First-principles data

TiVO₃ (R3̄, #148) (temperature: 600) was studied in Boltzmann equation in the hybrid HSE06, where its average fractional linewidth Γ/ω at T = 600 K from the HSE06 phonon BTE equals 3.84 % and its relative weight of the Wigner coherence term in κ_lat at 600 K (BTE with the HSE06 hybrid functional) equals 10.53 %.